Formula & Space group & System & Method & Remark & Result \\
\hline
Nb at the Σ11 (113)[1-10] symmetric tilt grain boundary in fcc Ir & - & one solute atom per 0.86 nm² & r2SCAN & not checked against measurements & surface binding energy of the solute relative to a substitutional site in bulk Ir, negative for binding, at the most stable site on either fracture surface -0.02 eV \\
CuAu-type In0.5Ga0.5As & - & Ag_{Ga}, ordered alloy, lowest-energy configuration for each charge state & r2SCAN & the spin is unsure; not checked against measurements & E(0/-) - E_VBM 0.09 eV; ∂(ε(0/-1) − E_VBM)/∂P 4 meV/GPa; pressure derivative of the (0/-1) level depth below the conduction-band minimum 93 meV/GPa \\
oxygen vacancy in amorphous indium–zinc oxide (In:Zn atomic ratio 1:2) & - & sample #1, 156 atoms & DD-PBE0 + transition-state theory with r2SCAN prefactors & a learned potential made the glass; not checked against measurements & log10 of the Arrhenius prefactor of the diffusivity in cm²/s for charge +2 between 100 and 400 °C -1.5 \\
F-covered ZrN(100) at a coverage of 7.2 F atoms/nm², starting from the clean surface & - & surface unit cell of 0.84 nm² & RPBE//r2SCAN+rVV10 & - & electronic work function 6.02 eV; work function change relative to the unmodified surface 3.90 eV \\
the intermediate in the aqueous cleavage of the Ge-O bond of GeH(SiH3)2-OH (a cluster model of SiGe) by HF with H3O⁺ & - & 3 further explicit waters, etchant at 1 mol/L, its parts already together, associative path; at this point: adduct & B3LYP-D4/C-PCM & - & r(Ge–O_leaving) 2.519 angstrom; internuclear separation R(Ge–F) of the new bond 1.902 angstrom; new bond–leaving group bond angle 175 deg \\
electron-induced loss of a singly charged chlorine cation from gas-phase Ti(GeH3)Cl3 leaving neutral Ti(GeH3)Cl2 and 2 free electrons & - & - & CCSD(T)//ωB97X-D3(BJ) & not checked against measurements; some of this molecule's thresholds have a large triples correction & thermodynamic energy threshold E_thr at 0 K 17.29 eV \\
In-Zn-O in the amorphous phase (In:Zn at. ratio 5:1) & - & In atom (bonded to 6 O; 2.95 Å from the defect) at interstitial H (charge +1; as a hydroxyl; nearest metals In at 2.5 Å, In at 2.6 Å, In at 2.7 Å, In at 2.8 Å and Zn at 2.9 Å) & r2SCAN & such values missed their lab check, which had only other elements; a learned potential made the glass & quadrupole coupling constant C_Q of ¹¹⁵In 97 MHz; EFG asymmetry parameter η 0.85 \\
TiB2 & P6/mmm & Os on Ti's site & r2SCAN & - & Os Bader charge 0.17 e; magnetic moment on the Os atom 0 μ_B; relaxation volume -0.5 Å3; minimum Os-B distance 2.39 angstrom; minimum Os-Ti distance 3.03 angstrom \\
zincblende GaAs & - & Se_{As}-Vac_{As} associate, net spin moment: 1 μB for charge -1, 0 μB for charge -2, metastable defect configuration for charge -1 & HSE06 + one-dimensional multiphonon theory & one charge is never the lowest (negative U); the same atoms are lower as another defect; it has rearranged away from the named sites; other routes probably dominate; depends on where the coupling is taken; such values missed their lab check badly, and real capture can be far faster & direct multiphonon electron capture cross-section at 300 K, charge state -1 1e-23 cm²; direct multiphonon electron capture cross-section at 450 K, charge state -1 8.9e-23 cm²; electron capture coefficient Cn at 300 K by direct multiphonon capture, initial charge state -1 4.9e-16 cm³/s; activation energy of the electron capture cross-section near 300 K, charge state -1 0.16 eV \\
F-43m phase of AlAs with Zn-for-Al substitution at 6.25% of the Al positions (doping level 1.4×10²¹ cm⁻³) & - & non-SOC calculation, ordered array of neutral impurities, host at its undoped r2SCAN lattice constants & TASK on r2SCAN geometries & not checked against measurements & carrier group velocity at the Fermi surface divided by that of the pristine host band, corrected for the array's zone folding 1.01; band-unfolding weight on the Fermi surface 74 %; Zn band character at EF 6.4 %; projection of the pristine host band onto the atom the dopant replaces, at the Fermi surface 1.0 % \\
WF6 adsorbed on the bare a-HfO2 surface (a = amorphous) & - & not dissociated, surface concentration 0.84E14 cm-2 & r2SCAN+rVV10 & one small patch, and a learned potential made the glass; at best metastable, as a reacted form is lower in r2SCAN+rVV10; a bond of the surface opens & Bader charge on the adsorbate (net, positive for electron loss) -0.60 e; adsorption-induced vacuum level shift 0.74 eV \\
unsupported 6-cation-layer (011) slab cleaved from ferroelectric o-ZrO2 (Pca21) & - & polar c axis, 1 O²⁻ moved from the negative face to the positive face per 1×2 surface supercell of 76 Å² & r2SCAN+rVV10 & not checked against measurements; the bare film is only metastable & per-pair energy of adding charges to the surfaces of the bare film (negative means energetically favourable) -2.186 eV; ionisation potential shift relative to the clean slab (measured from the bulk valence band maximum, averaged over the two faces) -0.25 eV \\
hydroxylated α-Al2O3(0001), with 15.3 bridging OH per nm² & - & N atom (in a molecule with no bond to the surface; bonded to 2 C and W; one of 2 alike) of intact adsorbed W(NtBu)2(NMe2)2, coverage 0.73 per nm² & r2SCAN+rVV10 & - & length of the N–C bond 1.46 angstrom; length of the N–W bond 1.97 angstrom; height h above the top non-H atom of the adsorbate-free slab 3.5 angstrom \\
clean (110) surface of molybdenum & - & band of the C-H stretch of CH3 bonded to two Mo and Pt (the 2nd highest in wavenumber of 3 such; one mode per cell) at the reacting site after the step Pt(MeCp)Me3 → Pt(MeCp)Me2* + Me*, 1.1 nm² supercell & PBEsol & other bonds also changed, which the equation doesn't show; the product may have lower forms & average length of the bonds undergoing the stretching vibration 1.129 angstrom \\
amorphous Hf0.5Zr0.5O2 on an amorphous SiO2 substrate & - & Si atom (bonded to 3 O at 1.63 to 1.68 Å and 1 Si at 2.58 Å; 1.4 Å from the defect's centre; 2.0 Å into the amorphous SiO2 from the interface) at an O vacancy (charge 0; 3.1 Å into the amorphous SiO2 from the interface) in a stack & PBEsol ΔSCF on HSE06 geometries & atoms' shifts narrowly missed their lab check; one small model of the interface; the frozen core made Si's shifts 12% too large in test molecules & Si 2p core-electron binding energy shift (ΔCEBE), zeroed at the interior average of the amorphous SiO2 film without the defect -0.40 eV; initial-state Si 2p CLS vs. the mean line of the defect-free a-SiO2 interior 0.39 eV; final-state contribution to the Si 2p core-level shift relative to the mean line inside defect-free amorphous SiO2 -0.79 eV \\
interstitial H in amorphous In-W-Zn oxide (In:W:Zn = 3:1:2) & - & charge 0, with H bonded to Zn at 1.72 Å, Zn at 1.79 Å, and 2.35 Å from the nearest O & r2SCAN & a learned potential made the glass & H Bader charge -0.15 e \\
reaction PtF6* → PtF5* + F* on Si-terminated PtSi(011) (axes b < a < c) precovered with 5.1 F per nm² & - & 1.58 nm² surface supercell & harmonic transition-state theory on r2SCAN+rVV10//rev-vdW-DF2 & the same calculation in rev-vdW-DF2 missed its lab check on clean surfaces' barriers; the surface itself rearranges; an adsorbed state may be short-lived; the barrier may be too high, as the path starts above the reactants' lowest state; the layer rearranges into a higher form than its reference, and a lower one may exist; a lower path, on which other bonds change too, may exist; may be too fast, as any rise to the separated fragments isn't counted; further bonds break past the saddle & log₁₀ of the forward rate constant kf (s⁻¹) at 200 °C 6.8; log₁₀ of the forward rate constant kf (s⁻¹) at 300 °C 7.9; log₁₀ of the forward rate constant kf (s⁻¹) at 400 °C 8.7 \\
β-Ga2O3 & C2/m & Ag_{Ga}, charge 0, spin 1, on the Ga site with 6 O at a mean 2.00 Å, about Cs symmetry, nucleus: Ga with 6 O at 1.93 to 2.09 Å, 3.13 Å from the atom with the most spin, mean of 2 alike & DD-PBE0 on HSE06 geometries & the isotropic part lacks core polarization & isotropic hyperfine parameter a(⁶⁹Ga) -15.3 MHz; ⁶⁹Ga anisotropic hyperfine parameter b (A∥ = a + 2b) 0.17 MHz \\
amorphous phase of In-Ga-Zn-O with 3:2:1 cation stoichiometry & - & Ga atom (bonded to 4 O; 3.48 Å from the defect) at an O vacancy holding one H (charge -1; as H on metal; the missing O was bonded to 1 In, 2 Ga and 1 Zn; nearest metals Ga at 1.8 Å, Ga at 2.2 Å, In at 2.5 Å, Ga at 3.0 Å and Zn at 3.2 Å) & HSE06 on r2SCAN geometries & such values missed their lab check; a learned potential made the glass; it may ionize in a larger cell; metals trap two of the electrons, and in HSE06 such forms are almost never as stable as charge +1; includes a lasting rearrangement of the glass & gallium-71 quadrupolar coupling C_Q -12.2 MHz \\
t-Hf0.5Zr0.5O2 (101) slab in vacuum (P42/nmc, 6 cation layers) & - & indexed on a 3.6 × 3.6 × 5.2 Å cell, Hf and Zr in alternate planes, bare, doped with 1 Y for Hf and 1 interstitial H per 45 Å² cell, dopants in the outermost cation layer & PBEsol on r2SCAN+rVV10 geometries & the same calculation in r2SCAN+rVV10 missed its lab check; the doped film is only metastable with the dopants in the middle & energy of segregation from the film centre (negative if exothermic) -2.082 eV per Y \\
In-Ga-O in the amorphous phase (In:Ga at. ratio 3:1) & - & O atom (bonded to 1 In and 2 Ga at 1.88 to 2.11 Å), defect-free, melt-quenched sample 6 & r2SCAN & such values missed their lab check; a learned potential made the glass & electric quadrupole coupling constant C_Q of the O-17 nucleus 2.88 MHz; EFG asymmetry parameter η 0.46 \\
rocksalt (RS) GaN supercell with 18.8 substitutional Ca atoms per 100 cation sites and 6.25 compensating vacancies per 100 N sites & - & fully relaxed Ga39Ca9N45 supercell, one special quasi-random structure & HSE06 on r2SCAN+rVV10 geometries & this method missed its lab check & calculated band gap (counting any defect levels) 1.91 eV \\
reaction 2 MoOCl4(g) + 2 SiH3CH3(g) → MoSi2(s) + MoO2Cl2(g) + 3 Cl2(g) + 3 H2(g) + 2 CH3(g) & - & - & optB88-vdW//rev-vdW-DF2 & this method missed its lab check, putting depositions too far uphill & electronic reaction energy ΔEr 9.45 eV; reaction free energy at 200 °C with each gas at 1 bar 6.13 eV; reaction free energy at 300 °C with each gas at 1 bar 5.52 eV; reaction free energy at 400 °C with each gas at 1 bar 4.91 eV \\
SiH3N(CH3)2(ads) → SiH2N(CH3)2(ads) + H(ads) on C54 TiSi2(111) (Si termination, CH3 precoverage 8.8 nm⁻²) & - & 1.36 nm² surface supercell & optB88-vdW//rev-vdW-DF2 & the same calculation in rev-vdW-DF2 missed its lab check on clean surfaces' barriers; the surface itself rearranges; an adsorbed state may be short-lived; it may split as it lands; the barrier may be far too high, as the path may not begin at the reactant's lowest pose; the layer rearranges into a higher form than its reference, and a lower one may exist; may include a further rebuilding of the surface & activation energy from the adsorbed reactant 1.30 eV \\